First-principles data

Task: estimate the r2SCAN result for the Mg–C complex (Mg_Si–C_Si) in α-quartz silicon(IV) oxide (P3221, #154) (charge -1, C1 symmetry, local vibrational mode: the highest of 2, mainly a stretch of O-C).
Answer: share of the mode's kinetic energy (on the defect's C) 0.65, share of the mode's kinetic energy (on an O 1.22 Å from the defect's C) 0.33 and angle of the motion from the c axis (for the defect's C) 45 degrees